- Hf1 Mo6 Nb1 (Amm2, no. 38): DFT (r2SCAN) width of hyperbolic range 0.00 eV, mean interband ε2 from 800 to 2500 nm 42
- Ir1 O4 Y1 (P21/c, no. 14): DFT (r2SCAN) mean Bader charge (Y) 2.28 e, mean Bader charge (Ir) 2.08 e, mean Bader charge (O) -1.09 e